* intact Si–N bond near the interface between Si<sub>3</sub>N<sub>4</sub> and Si(001), 1.8 Å into the amorphous Si3N4 from interface 1, total charge 0, reaction: among the atoms of Si-N + H2, a step that breaks H-H and forms Si-H, Si-H and N-H: RPBE (remark: one path at one site in one model; a more direct path may be much lower; not checked against measurements) barrier for the forward reaction 1.52 eV, reverse activation energy 0.51 eV
* regular Si-O bond in the near-interface region of SiO<sub>2</sub> on the (1-100) surface of GaN, 1.3 Å into the amorphous SiO2 from interface 1, total charge 0, reaction: Si-O + H2O → Si-OH + H-O: RPBE (remark: one path at one site in one model; the bonds that change differ from those named; may include a change elsewhere in the stack; not checked against measurements) barrier for the forward reaction 2.14 eV, reverse activation energy 1.99 eV, reaction energy 0.15 eV
* near-interface Ga dangling bond backed by three N, SiO<sub>2</sub> on the polar faces of Al<sub>0.25</sub>Ga<sub>0.75</sub>N, 0.6 Å into the Al0.25Ga0.75N from interface 1, the metal face, (0001), of Al0.25Ga0.75N against SiO2, total charge 0, reaction: among the atoms of Ga• + H2O, a step that breaks Ga-O and O-H and forms Al-O, Ga-H, Ga-O and Ga-O: HISS (remark: one path at one site in one model; a more direct path may be much lower; an end point may not be fully relaxed; may include a change elsewhere in the stack; more than one step, with one saddle converged; the reactants have a lower arrangement; no saddle lies above both ends; not checked against measurements) barrier for the forward reaction 1.97 eV
* V_O near the SiO<sub>2</sub>/polar-face 4H-SiC interface (model 4), 5.1 Å into the amorphous SiO2 from interface 1, the Si face, (0001), of 4H-SiC against SiO2, total charge 0, reaction: Si-Si + a free H atom → Si• + H-Si, or a bridge of H: r2SCAN+rVV10 (remark: one path at one site in one model; may include a change elsewhere in the stack; the start is hardly a minimum; not checked against measurements) barrier for the forward reaction 0.03 eV, reaction energy -2.33 eV
* oxygen vacancy near the a-Hf<sub>0.5</sub>Zr<sub>0.5</sub>O<sub>2</sub>/a-SiO<sub>2</sub> interface, 0.8 Å into the amorphous SiO2 from interface 1, total charge +1, reaction: H in the O vacancy → the vacancy + H on a nearby anion: HSE (remark: one path at one site in one model; not checked against measurements) barrier for the forward reaction 1.10 eV, reverse activation energy 1.79 eV, reaction energy -0.69 eV
* Si_2O≡Si dangling bond near the Si(001)/HfSiO<sub>4</sub> interface, 0.7 Å into the Si from interface 1, the upper (001) face of Si against HfSiO4, total charge 0, reaction: Si-H + HCl → Si-Cl + H2: r²SCAN (remark: one path at one site in one model; not checked against measurements) barrier for the forward reaction 0.70 eV
* regular Al-O bond near the interface of Al<sub>2</sub>O<sub>3</sub> on In-terminated InAs(001), 2.4 Å into the amorphous Al2O3 from interface 1, the upper cation-terminated (001) face of InAs against Al2O3, total charge 0, reaction: among the atoms of Al-O + H2, a step that breaks O-Al, O-Al, Al-O, Al-O, Al-O, Al-O and H-H and forms In-H, Al-O, Al-O, O-Al and O-H: r²SCAN (remark: one path at one site in one model; a more direct path may be much lower; HSE06 and r2SCAN have different tops; not checked against measurements) barrier for the forward reaction 1.03 eV, reverse activation energy 0.87 eV
* O vacancy near the interface of amorphous Al<sub>2</sub>O<sub>3</sub> on one-layer WSe<sub>2</sub>, 3.2 Å into the amorphous Al2O3 from interface 1, total charge +1, reaction: H in the O vacancy → the vacancy + H on a nearby anion: HISS (remark: one path at one site in one model; an end point may not be fully relaxed; may include a change elsewhere in the stack; a higher saddle may be missing; not checked against measurements) barrier for the forward reaction 3.09 eV
* near-interface O vacancy in interface model 2 of GeO<sub>2</sub> on Ge(001), 1.5 Å into the Ge from interface 1, total charge +1, reaction: Ge-H-Ge → Ge-Ge + H on a nearby anion: HISS (remark: one path at one site in one model; not checked against measurements) barrier for the forward reaction 1.04 eV
* an N vacancy near the interface of HfO2 on GaN(0001), 4.1 Å into the GaN from interface 1, the Ga face, (0001), of GaN against HfO2, total charge +2, reaction: H in the N vacancy → the vacancy + H on a nearby anion: r²SCAN (remark: one path at one site in one model; not checked against measurements) barrier for the forward reaction 2.29 eV, reverse activation energy 1.19 eV, reaction energy 1.10 eV
* V_O near the interface of orthorhombic Hf<sub>0.5</sub>Zr<sub>0.5</sub>O<sub>2</sub> with its (100) face on amorphous Al<sub>2</sub>O<sub>3</sub>, 0.0 Å into the amorphous Al2O3 from interface 1, total charge +2, reaction: H in the O vacancy + H on a nearby anion → the vacancy + H2: HISS (remark: one path at one site in one model; not checked against measurements) barrier for the forward reaction 1.25 eV, reverse activation energy 0.22 eV, reaction energy 1.03 eV
* SiO<sub>2</sub> layer on Si<sub>0.5</sub>Ge<sub>0.5</sub>(001) strained to match silicon in-plane, Si dangling bond (backed by two Si and one Ge, a model of the Pb1 centre) near the interface, 1.0 Å into the Si0.5Ge0.5 from interface 1, total charge 0, reaction: Si• + NH3 → Si-NH2 + H: r²SCAN (remark: one path at one site in one model; the bonds that change differ from those named; the released atom ends up bonded, not free; not checked against measurements) barrier for the forward reaction 1.67 eV
* O dangling bond (backed by one Si) near the interface of SiO<sub>2</sub> on Si<sub>0.75</sub>Ge<sub>0.25</sub>(110) strained to Si, 5.7 Å into the amorphous SiO2 from interface 1, total charge 0, reaction: O-H → bare O + H on a nearby anion: RPBE (remark: one path at one site in one model; not checked against measurements) barrier for the forward reaction 2.37 eV, reverse activation energy 0.16 eV, reaction energy 2.21 eV
* DB_As (back bonds to 2 Ga + 1 Al) near the Al<sub>2</sub>O<sub>3</sub>/GaAs interface on the As-terminated (001) face of GaAs, 1.0 Å into the GaAs from interface 2, the lower As-terminated (001) face of GaAs against Al2O3, total charge 0, reaction: As-H + H2O → As-OH + H2: RPBE (remark: one path at one site in one model; more than one step, with one saddle converged; not checked against measurements) barrier for the forward reaction 2.27 eV, reverse activation energy 2.58 eV
* interfacial Si dangling bond with two Si and one Ge neighbours at HfO<sub>2</sub>/SiO<sub>2</sub> on Si<sub>0.75</sub>Ge<sub>0.25</sub>(001) coherently strained to Si, 0.4 Å into the Si0.75Ge0.25 from interface 1, the upper (001) face of Si0.75Ge0.25 against SiO2, total charge 0, reaction: Si• + HCl → Si-Cl + H: RPBE (remark: one path at one site in one model; the released atom ends up bonded, not free; an end point may not be fully relaxed; not checked against measurements) barrier for the forward reaction 1.10 eV
* an O vacancy near the interface of monoclinic HfO2(001) on amorphous SiO2, 0.8 Å into the monoclinic HfO2 from interface 2, total charge +2, reaction: H in the O vacancy + H on a nearby anion → the vacancy + H2: HSE (remark: one path at one site in one model; not checked against measurements) barrier for the forward reaction 1.24 eV, reverse activation energy 0.06 eV, reaction energy 1.18 eV
* an O vacancy near the interface of amorphous HfO2 on monolayer MoS2, 2.1 Å into the amorphous HfO2 from interface 1, total charge +2, reaction: H in the O vacancy + H on a nearby anion → the vacancy + H2: HISS (remark: one path at one site in one model; not checked against measurements) barrier for the forward reaction 0.75 eV, reverse activation energy 0.33 eV, reaction energy 0.42 eV
* interfacial Si dangling bond with two Si and one Ge neighbours at HfO<sub>2</sub>/SiO<sub>2</sub> on Si<sub>0.5</sub>Ge<sub>0.5</sub>(001) coherently strained to Si, 0.5 Å into the Si0.5Ge0.5 from interface 1, the upper (001) face of Si0.5Ge0.5 against SiO2, total charge 0, reaction: Si-H → bare Si + H in a nearby bond: r²SCAN (remark: one path at one site in one model; the same calculation in HSE06 missed its lab check) barrier for the forward reaction 2.44 eV
* Si(001)/SiO<sub>2</sub> interface, model 3, Si dangling bond (backed by three Si, a model of the Pb1 centre) near the interface, 1.0 Å into the Si from interface 1, total charge 0, reaction: Si-H → H in one of that atom's back bonds: HSE (remark: one path at one site in one model; this method missed its lab check) barrier for the forward reaction 1.94 eV, reverse activation energy 0.05 eV, reaction energy 1.89 eV
* N vacancy near the interface of pseudomorphic Al<sub>0.25</sub>Ga<sub>0.75</sub>N on GaN(0001), 3.5 Å into the Al0.25Ga0.75N from interface 1, the Ga face, (0001), of GaN against Al0.25Ga0.75N, total charge +2, reaction: H in the N vacancy → the vacancy + H on a nearby anion: HSE (remark: one path at one site in one model; not checked against measurements) barrier for the forward reaction 2.25 eV, reverse activation energy 0.87 eV, reaction energy 1.38 eV
* Si dangling-bond defect of the N_2O≡Si type near the interface of Si<sub>2</sub>N<sub>2</sub>O on Si(001), 3.4 Å into the amorphous Si2N2O from interface 2, total charge 0, reaction: Si• + HF → Si-F + H: HISS (remark: one path at one site in one model; the released atom ends up bonded, not free; an end point may not be fully relaxed; more than one step, with one saddle converged; the path dips below its start; the reactants have a lower arrangement; not checked against measurements) barrier for the forward reaction 1.34 eV
* Ga3≡N• dangling bond near the Si<sub>3</sub>N<sub>4</sub>/polar Al<sub>0.25</sub>Ga<sub>0.75</sub>N interfaces, 0.9 Å into the Al0.25Ga0.75N from interface 2, the N face, (000-1), of Al0.25Ga0.75N against Si3N4, total charge 0, reaction: N-H → bare N + H on a nearby anion: HSE (remark: one path at one site in one model; not checked against measurements) barrier for the forward reaction 0.46 eV, reverse activation energy 0.34 eV, reaction energy 0.12 eV
* silicon dangling bond back-bonded to three silicon atoms near the interface of HfO<sub>2</sub> with Si(001), 0.6 Å into the Si from interface 1, the upper (001) face of Si against HfO2, total charge -1, reaction: Si-H + H in a bond of the channel → bare Si + H2: HISS (remark: one path at one site in one model; the same calculation in HSE06 missed its lab check) barrier for the forward reaction 1.06 eV
* a Si dangling bond (backed by two Si and one O) near the interface of Al2O3 on Si(001), 0.6 Å into the Si from interface 2, the lower (001) face of Si against Al2O3, total charge 0, reaction: Si-H → bare Si + H on a nearby anion: HSE (remark: one path at one site in one model; this method missed its lab check) barrier for the forward reaction 2.14 eV, reverse activation energy 0.38 eV, reaction energy 1.76 eV
* oxygen vacancy near the a-La<sub>2</sub>O<sub>3</sub>/a-HfO<sub>2</sub> interface, 0.5 Å into the amorphous La2O3 from interface 1, total charge 0, reaction: the O vacancy + H2 → 2 H on its cations: RPBE (remark: one path at one site in one model; the start was held apart, and is no minimum; the H2 is bound to the site; a doubtful saddle; no saddle lies above both ends; not checked against measurements) barrier for the forward reaction 0.00 eV
* three-coordinated Si defect (2 × Si, 1 × O neighbors) near the interface of Si(001) with a SiO<sub>2</sub>/Al<sub>2</sub>O<sub>3</sub> stack, SiO<sub>2</sub> next to the Si, 0.5 Å into the Si from interface 1, the upper (001) face of Si against SiO2, total charge 0, reaction: Si• + H2 → Si-H + H: HSE (remark: one path at one site in one model; the released atom ends up bonded, not free; this method missed its lab check) barrier for the forward reaction 0.86 eV, reverse activation energy 0.79 eV, reaction energy 0.07 eV
* a regular Al-O bond near the interface of Al2O3 on As-terminated In0.5Ga0.5As(001), 1.0 Å into the amorphous Al2O3 from interface 1, the upper As-terminated (001) face of In0.5Ga0.5As against Al2O3, total charge 0, reaction: Al-O + NH3 → Al-NH2 + H-O: HSE (remark: one path at one site in one model; the bonds that change differ from those named; an end point may not be fully relaxed; not checked against measurements) barrier for the forward reaction 2.85 eV
* an O vacancy near the interface of SiO2 on relaxed Si0.25Ge0.75(001), 0.1 Å into the Si0.25Ge0.75 from interface 1, total charge 0, reaction: Si-Si + H2 → Si-H + H-Si: HSE (remark: one path at one site in one model; may include a change elsewhere in the stack; the reactants have a lower arrangement; not checked against measurements) barrier for the forward reaction 2.18 eV, reaction energy 0.09 eV
* DB_In (back bonds to 2 P + 1 O) near the Al<sub>2</sub>O<sub>3</sub>/InP interface on the In-terminated (001) face of InP, 0.5 Å into the InP from interface 1, the upper cation-terminated (001) face of InP against Al2O3, total charge 0, reaction: In• + HCl → In-Cl + H: HSE (remark: one path at one site in one model; the released atom ends up bonded, not free; a higher saddle may be missing; not checked against measurements) barrier for the forward reaction 0.64 eV
* oxygen vacancy near the a-Y<sub>2</sub>O<sub>3</sub>/a-SiO<sub>2</sub> interface, 1.3 Å into the amorphous Y2O3 from interface 1, total charge 0, reaction: among the atoms of the O vacancy + H2, a step that breaks Y-O, Y-H, Y-O and Y-H and forms Y-H, Y-O, Y-H and Y-H: r²SCAN (remark: one path at one site in one model; a more direct path may be much lower; an end point may not be fully relaxed; more than one step, with one saddle converged; not checked against measurements) barrier for the forward reaction 1.37 eV
* O vacancy near the interface of amorphous SiO<sub>2</sub> on one-layer MoS<sub>2</sub>, 3.2 Å into the amorphous SiO2 from interface 1, total charge 0, reaction: Si-Si + H2O → Si-OH + H-Si: HSE06+D3(BJ) (remark: one path at one site in one model; an end point may not be fully relaxed; may include a change elsewhere in the stack; the reactants have a lower arrangement; not checked against measurements) barrier for the forward reaction 1.07 eV, reaction energy -1.37 eV